tetragonal strontium palladium oxide (SrPdO2) (#123) by DFT (PBE) (remark: doubtful) => density of states N(E) averaged over approximately E_F ± 0.2 eV 0.490 states/eV per atom